First-principles data

## UPtGa (P-62m)
r2SCAN meta-GGA results
mean on site force constant (U): 130 N/m
mean on site force constant (Pt): 109 N/m
mean on site force constant (Ga): 97 N/m

## TiSb2 (I4/mcm)
r2SCAN meta-GGA results
mean on site force constant (Ti): 145 N/m
mean on site force constant (Sb): 112 N/m

## Ba3Fe2TeO9 (P63mc)
r²SCAN+U results
mean on site force constant (Ba): 103 N/m
mean on site force constant (Fe): 246 N/m
mean on site force constant (Te): 731 N/m
mean on site force constant (O): 175 N/m

## BaAgAs (P63/mmc)
r²SCAN+rVV10 results
mean on site force constant (Ba): 63 N/m
mean on site force constant (Ag): 64 N/m
mean on site force constant (As): 89 N/m

## Cu2CdSiTe2Se2 (Fmm2)
r²SCAN+rVV10 results
mean on site force constant (Cu): 66 N/m
mean on site force constant (Cd): 78 N/m
mean on site force constant (Si): 195 N/m
mean on site force constant (Te): 143 N/m
mean on site force constant (Se): 131 N/m

## Mn3GaVSe8 (R3m)
r2SCAN meta-GGA results
mean on site force constant (Mn): 125 N/m
mean on site force constant (Ga): 128 N/m
mean on site force constant (V): 101 N/m
mean on site force constant (Se): 98 N/m

## Ag2HgGeS4 (Pc)
r2SCAN meta-GGA results
mean on site force constant (Ag): 43 N/m
mean on site force constant (Hg): 64 N/m
mean on site force constant (Ge): 238 N/m
mean on site force constant (S): 131 N/m

## K2Na3P3O10 (C2/c)
r2SCAN meta-GGA results
mean on site force constant (K): 46 N/m
mean on site force constant (Na): 48 N/m
mean on site force constant (P): 1035 N/m
mean on site force constant (O): 351 N/m